crystal & system & theory & remark & formation energy with Fermi level at valence band top (charge 0) [eV] & formation energy with Fermi level in mid gap [eV] \\
\hline
InSb & O in an interstitial position (O$_{\mathrm{i}}$), under the most favourable growth conditions for the dopant, Δμ_O = -2.92 eV relative to the elemental phase & r2SCAN+rVV10 with HSE06 band edges & an unsure finite-size correction; a lower state may be missing; not checked against measurements & 1.88 & 1.88 \\